Crystal  Symmetry  System  Functional  Remark  Result
Nb3Cu  P4/nmm, No. 129  V_Nb (q = 0) center (next to 5 Cu and 4 Nb), 32-atom cell, Cu-rich  vdW-DF2  doubtful: it includes the strain energy of another functional's geometry  formation energy 1.45 eV
La2PuB6C3  R-3m, No. 166  -  SOGGA  not the ground state  formation energy -0.38 eV per atom
Ba2Al  I4/mmm  Zn substituting for Al, 1 in 9  SOGGA11  doubtful: it relaxed to a cell whose proportions differ from the given one's by over 8%  substitution energy 0.14 eV
TaNb2Si2  P4/mbm, No. 127  -  DFT-LDA  -  density of states within about 0.4 eV of the Fermi level 0.552 states/eV per atom
Y2CoAg  P4/mmm  Al substituting for Co, 1 in 8  r2SCAN meta-GGA  -  density of states within about 0.4 eV of the Fermi level 0.579 states/eV per atom; spin polarisation near the Fermi level 6.54 %; largest spin moment on one atom 1.468 μB
LaPt  Fm-3m, No. 225  (110) surface, 16.8 Å film  r2SCAN+SOC  -  surface energy 1.08 J/m²
La5YAs6  C2/m, No. 12  (010) surface, 19.3 Å film  DFT (PBEsol)  -  density of states within about 0.2 eV of the Fermi level 0.233 states/eV per atom
RbCdSbBr3Cl3  P1, No. 1  -  DFT-LDA  doubtful: it includes the strain energy of another functional's geometry  formation energy -1.28 eV per atom
MgYPd  P-62m  (10-10) surface, 12.8 Å film  r2SCAN meta-GGA  -  surface energy 1.22 J/m²
TaW3S2Se6  P-6m2, No. 187  -  HSE06+D3(BJ)  -  density of states within about 0.4 eV of the Fermi level 0.139 states/eV per atom; shear modulus (Hill average) 51.15 GPa; Young's modulus (Hill average) 123.9 GPa; elastic constant C11 230.0 GPa; elastic constant C12 55.87 GPa; elastic constant C13 13.65 GPa
CoCu3  C2/m, No. 12  -  WC  doubtful: it includes the strain energy of another functional's geometry  formation energy 0.14 eV per atom
MnCo2Sn  P4/mmm  -  r2SCAN meta-GGA  -  lattice constant a 4.131 Å; lattice constant c 3.114 Å